Within r²SCAN, tetragonal Mn3CuIn4 (#139) (remark: not the ground state) is found to have a mean density of states in a window of roughly ±0.4 eV centred on E_F of 0.498 states/eV per atom, a spin polarisation near the Fermi level of -33.94 % and a highest spin magnetic moment among all atomic sites of 3.980 μB. Within r²SCAN, a (010) film of Pb3Sn2Se5 (about 9 Å thick ({100} on the underlying cubic axes)) is found to have a calculated energy band gap of 0.70 eV. Within BEEF-vdW, monoclinic Co5Ni4Cu2Ag (#8) is found to have a magnetic moment of 0.86 Bohr magnetons per atom. BaSrCa4P2Sb2 (I4mm) was studied in AM05, where its cell volume per atom equals 35.9 Å3/atom. Within HSE, Mg substituting for Sn (Mg(Sn)) in tetragonal BaAg2GaSn (#129) (25% Mg-doped) (remark: doubtful) is found to have a mean density of states in a window of roughly ±0.4 eV centred on E_F of 0.393 states/eV per atom. Within HSE, monoclinic SrYLuF8 (#5) is found to have a mean separation ⟨d⟩ between yttrium and its 8 closest neighbors of 2.263 angstrom and a mean separation ⟨d⟩ between lutetium and its 8 closest neighbors of 2.247 angstrom. Ge substituting for Si (Ge(Si)) in orthorhombic K2SiP2 (#72) (1 out of 6) was studied in HSE, where its calculated largest eigenvalue gap in the neighborhood of the Fermi level equals 1.920 eV and its calculated HOMO-LUMO energy gap ΔE_HL equals 1.920 eV. orthorhombic ZrPtGe(001) (#62) (15.3 Å thick film) was studied in mBEEF, where its WF equals 4.10 eV.